DFT (r2SCAN) gives RuRb4F6 in R-3c a shear modulus G of 17 GPa and an E of 43 GPa.
DFT (r2SCAN) predicts that MgSc2B6 in R-3m has a shear modulus G of 176 GPa and an E of 399 GPa.
DFT (r2SCAN) predicts that Zn2Y3N4 in R-3m has a shear modulus G of 105 GPa and an E of 257 GPa.
DFT (r2SCAN) predicts that CoFeLuSi2 in I-4m2 has a shear modulus G of 107 GPa and an E of 265 GPa.
DFT (r2SCAN) gives Pb3Ca2O8 in C2/m a shear modulus G of 23 GPa and an E of 59 GPa.
DFT (r2SCAN) gives AlFe8TaTi3Si3 in Pm-3m a shear modulus G of 166 GPa and an E of 406 GPa.
r2SCAN+rVV10 gives wurtzite-derived Zn2PN3 a shear modulus G of 104 GPa and an E of 266 GPa.
DFT (r2SCAN) predicts that Be4AuCu3 in R3 has a shear modulus G of 33 GPa and an E of 94 GPa.
DFT (r2SCAN) gives InY4N3 in P6_3/mmc a shear modulus G of 80 GPa and an E of 195 GPa.
r2SCAN+rVV10 predicts that HfPtS4 in R-3m has a shear modulus G of 25 GPa and an E of 62 GPa.
DFT (r2SCAN) predicts that Hf6O2N in P-31m has a shear modulus G of 123 GPa and an E of 304 GPa.
DFT (r2SCAN) gives Nb3ScBa4O12 in Im-3m a shear modulus G of 95 GPa and an E of 239 GPa.
DFT (r2SCAN) gives Li3Sc3Mo4S14 in P1 a shear modulus G of 18 GPa and an E of 46 GPa.
r2SCAN+rVV10 gives InSb3O6 in P2_1/c a shear modulus G of 35 GPa and an E of 83 GPa.
DFT-PBEsol gives ZrHfCaN3 in P3m1 a shear modulus G of 149 GPa and an E of 360 GPa.
DFT (r2SCAN) gives Pd3CaO4 in Pm-3n a shear modulus G of 61 GPa and an E of 164 GPa.